## CoCrS3 (P2_1/m)
r2SCAN results
zz component of the Co electric-field-gradient tensor in its principal axis system: 1.82 ×10²¹ V/m²
cobalt electric field gradient (EFG) asymmetry parameter: 0.98
Co quadrupolar coupling magnitude: 18.5 MHz
highest zero-field quadrupole resonance frequency of the Co nuclei: 3.56 MHz
zz component of the Cr electric-field-gradient tensor in its principal axis system: -1.54 ×10²¹ V/m²
chromium electric field gradient (EFG) asymmetry parameter: 0.13

## GeLa4Pd (Pmmn)
r2SCAN results
zz component of the Pd electric-field-gradient tensor in its principal axis system: -15.6 ×10²¹ V/m²
palladium electric field gradient (EFG) asymmetry parameter: 0.57
Pd quadrupolar coupling magnitude: 249 MHz
highest zero-field quadrupole resonance frequency of the Pd nuclei: 70.6 MHz
zz component of the Ge electric-field-gradient tensor in its principal axis system: 3.86 ×10²¹ V/m²
germanium electric field gradient (EFG) asymmetry parameter: 0.82

## Cl6KLi2U (C2/c)
r²SCAN+U results
zz component of the K electric-field-gradient tensor in its principal axis system: 1.25 ×10²¹ V/m²
potassium electric field gradient (EFG) asymmetry parameter: 0.73
K quadrupolar coupling magnitude: 1.83 MHz
highest zero-field quadrupole resonance frequency of the K nuclei: 0.992 MHz
zz component of the Li electric-field-gradient tensor in its principal axis system: 0.024 ×10²¹ V/m²
lithium electric field gradient (EFG) asymmetry parameter: 0.48

## Pt2RhRu (Cm)
r2SCAN results
zz component of the Ru electric-field-gradient tensor in its principal axis system: 2.09 ×10²¹ V/m²
ruthenium electric field gradient (EFG) asymmetry parameter: 0.91
Ru quadrupolar coupling magnitude: 23.3 MHz
highest zero-field quadrupole resonance frequency of the Ru nuclei: 6.25 MHz
zz component of the Rh electric-field-gradient tensor in its principal axis system: 2.03 ×10²¹ V/m²
rhodium electric field gradient (EFG) asymmetry parameter: 0.59

## InSc5 (Amm2)
r2SCAN results
zz component of the In electric-field-gradient tensor in its principal axis system: 14.0 ×10²¹ V/m²
indium electric field gradient (EFG) asymmetry parameter: 0.12
In quadrupolar coupling magnitude: 261 MHz
highest zero-field quadrupole resonance frequency of the In nuclei: 43.4 MHz

## BeBr4Cd (P-42c)
r²SCAN+rVV10 results
zz component of the Br electric-field-gradient tensor in its principal axis system: -23.5 ×10²¹ V/m²
bromine electric field gradient (EFG) asymmetry parameter: 0.82
Br quadrupolar coupling magnitude: 175 MHz
highest zero-field quadrupole resonance frequency of the Br nuclei: 96.8 MHz

## Ba3In3Rh (C2/m)
r2SCAN results
zz component of the Rh electric-field-gradient tensor in its principal axis system: -6.59 ×10²¹ V/m²
rhodium electric field gradient (EFG) asymmetry parameter: 0.20

## B5GdMgO10 (P2_1/c)
r2SCAN results
zz component of the Gd electric-field-gradient tensor in its principal axis system: -21.5 ×10²¹ V/m²
gadolinium electric field gradient (EFG) asymmetry parameter: 0.43
Gd quadrupolar coupling magnitude: 660 MHz
highest zero-field quadrupole resonance frequency of the Gd nuclei: 340 MHz
zz component of the Mg electric-field-gradient tensor in its principal axis system: 1.69 ×10²¹ V/m²
magnesium electric field gradient (EFG) asymmetry parameter: 0.38

## CuLuO3 (Pnma)
r2SCAN results
zz component of the Lu electric-field-gradient tensor in its principal axis system: -12.5 ×10²¹ V/m²
lutetium electric field gradient (EFG) asymmetry parameter: 0.81
Lu quadrupolar coupling magnitude: 1054 MHz
highest zero-field quadrupole resonance frequency of the Lu nuclei: 210 MHz
zz component of the Cu electric-field-gradient tensor in its principal axis system: -14.5 ×10²¹ V/m²
copper electric field gradient (EFG) asymmetry parameter: 0.03

## P2Ru3SiZr3 (P-62m)
r2SCAN results
zz component of the Zr electric-field-gradient tensor in its principal axis system: -4.59 ×10²¹ V/m²
zirconium electric field gradient (EFG) asymmetry parameter: 0.38
Zr quadrupolar coupling magnitude: 19.5 MHz
highest zero-field quadrupole resonance frequency of the Zr nuclei: 5.71 MHz
zz component of the Ru electric-field-gradient tensor in its principal axis system: -3.87 ×10²¹ V/m²
ruthenium electric field gradient (EFG) asymmetry parameter: 0.43

## Au11CuSr (C2/m)
r2SCAN results
zz component of the Sr electric-field-gradient tensor in its principal axis system: 0.47 ×10²¹ V/m²
strontium electric field gradient (EFG) asymmetry parameter: 0.66
Sr quadrupolar coupling magnitude: 3.46 MHz
highest zero-field quadrupole resonance frequency of the Sr nuclei: 0.555 MHz
zz component of the Cu electric-field-gradient tensor in its principal axis system: 2.97 ×10²¹ V/m²
copper electric field gradient (EFG) asymmetry parameter: 0.76

## Cu2Ga2Hf (P4/nmm)
r2SCAN results
zz component of the Hf electric-field-gradient tensor in its principal axis system: 15.4 ×10²¹ V/m²
hafnium electric field gradient (EFG) asymmetry parameter: 0.00
Hf quadrupolar coupling magnitude: 1257 MHz
highest zero-field quadrupole resonance frequency of the Hf nuclei: 269 MHz

## LaGa2Ge2 (I4/mmm)
r2SCAN results
zz component of the La electric-field-gradient tensor in its principal axis system: -7.40 ×10²¹ V/m²
lanthanum electric field gradient (EFG) asymmetry parameter: 0.00
La quadrupolar coupling magnitude: 36.8 MHz
highest zero-field quadrupole resonance frequency of the La nuclei: 7.89 MHz
zz component of the Ga electric-field-gradient tensor in its principal axis system: -5.05 ×10²¹ V/m²
gallium electric field gradient (EFG) asymmetry parameter: 0.00

## Cl6Cs2KZr (Fm-3m)
r²SCAN+rVV10 results
zz component of the Cl electric-field-gradient tensor in its principal axis system: 4.25 ×10²¹ V/m²
chlorine electric field gradient (EFG) asymmetry parameter: 0.40
Cl quadrupolar coupling magnitude: 8.40 MHz
highest zero-field quadrupole resonance frequency of the Cl nuclei: 4.31 MHz

## Pd3S2Sn2 (I2_13)
r2SCAN results
zz component of the Sn electric-field-gradient tensor in its principal axis system: 17.6 ×10²¹ V/m²
tin electric field gradient (EFG) asymmetry parameter: 0.00
zz component of the S electric-field-gradient tensor in its principal axis system: -0.47 ×10²¹ V/m²
sulfur electric field gradient (EFG) asymmetry parameter: 0.00
S quadrupolar coupling magnitude: 0.796 MHz
highest zero-field quadrupole resonance frequency of the S nuclei: 0.398 MHz

## AgCuY (P2_1/c)
r2SCAN results
zz component of the Ag electric-field-gradient tensor in its principal axis system: -5.75 ×10²¹ V/m²
silver electric field gradient (EFG) asymmetry parameter: 0.82

## BiMg14Sb (P-6m2)
r2SCAN results
zz component of the Bi electric-field-gradient tensor in its principal axis system: 16.0 ×10²¹ V/m²
bismuth electric field gradient (EFG) asymmetry parameter: 0.00
Bi quadrupolar coupling magnitude: 163 MHz
highest zero-field quadrupole resonance frequency of the Bi nuclei: 27.2 MHz
zz component of the Sb electric-field-gradient tensor in its principal axis system: 5.59 ×10²¹ V/m²
antimony electric field gradient (EFG) asymmetry parameter: 0.00

## Al2CO (aluminum monoxycarbide) (Pna2_1)
r2SCAN results
zz component of the C electric-field-gradient tensor in its principal axis system: -0.40 ×10²¹ V/m²
carbon electric field gradient (EFG) asymmetry parameter: 0.22
zz component of the O electric-field-gradient tensor in its principal axis system: 0.58 ×10²¹ V/m²
oxygen electric field gradient (EFG) asymmetry parameter: 0.39
O quadrupolar coupling magnitude: 0.360 MHz
highest zero-field quadrupole resonance frequency of the O nuclei: 0.105 MHz

## Ag8Si (I4/mmm)
r2SCAN results
zz component of the Si electric-field-gradient tensor in its principal axis system: -0.11 ×10²¹ V/m²
silicon electric field gradient (EFG) asymmetry parameter: 0.00

## Ca3Cr2O7 (I4/mmm)
r²SCAN+U results
zz component of the Cr electric-field-gradient tensor in its principal axis system: -7.76 ×10²¹ V/m²
chromium electric field gradient (EFG) asymmetry parameter: 0.29
Cr quadrupolar coupling magnitude: 28.1 MHz
highest zero-field quadrupole resonance frequency of the Cr nuclei: 14.3 MHz

## CoGeIrTi (I-4m2)
r2SCAN results
zz component of the Ti electric-field-gradient tensor in its principal axis system: -2.28 ×10²¹ V/m²
titanium electric field gradient (EFG) asymmetry parameter: 0.00
Ti quadrupolar coupling magnitude: 13.6 MHz
highest zero-field quadrupole resonance frequency of the Ti nuclei: 2.91 MHz
zz component of the Co electric-field-gradient tensor in its principal axis system: -5.15 ×10²¹ V/m²
cobalt electric field gradient (EFG) asymmetry parameter: 0.00

## Al2MnPd5 (I4/mmm)
r2SCAN results
zz component of the Mn electric-field-gradient tensor in its principal axis system: -0.03 ×10²¹ V/m²
zz component of the Al electric-field-gradient tensor in its principal axis system: -0.64 ×10²¹ V/m²
aluminum electric field gradient (EFG) asymmetry parameter: 0.00
Al quadrupolar coupling magnitude: 2.27 MHz
highest zero-field quadrupole resonance frequency of the Al nuclei: 0.680 MHz

## In3Pd2PtZr3 (P-62m)
r2SCAN results
zz component of the Zr electric-field-gradient tensor in its principal axis system: 1.64 ×10²¹ V/m²
zirconium electric field gradient (EFG) asymmetry parameter: 0.46
Zr quadrupolar coupling magnitude: 6.96 MHz
highest zero-field quadrupole resonance frequency of the Zr nuclei: 2.01 MHz
zz component of the Pd electric-field-gradient tensor in its principal axis system: 9.00 ×10²¹ V/m²
palladium electric field gradient (EFG) asymmetry parameter: 0.00

## HfZr2B6 (P6/mmm)
r2SCAN results
zz component of the Hf electric-field-gradient tensor in its principal axis system: 10.3 ×10²¹ V/m²
hafnium electric field gradient (EFG) asymmetry parameter: 0.00
Hf quadrupolar coupling magnitude: 840 MHz
highest zero-field quadrupole resonance frequency of the Hf nuclei: 180 MHz
zz component of the Zr electric-field-gradient tensor in its principal axis system: 4.25 ×10²¹ V/m²
zirconium electric field gradient (EFG) asymmetry parameter: 0.00